First-principles data

| formula | space group | theory | volume [Å³/atom] |
|---|---|---|---|
| RuBi3O7 | C222_1 | DFT-r2SCAN | 14.2 |
| Ba4In2Te2Se5 | Imm2 | DFT-r2SCAN | 42.0 |
| Ca3Bi2Ge3O12 | Ia-3d | DFT-r2SCAN | 13.7 |
| In2PbO5 | Pnma | DFT-r2SCAN | 13.2 |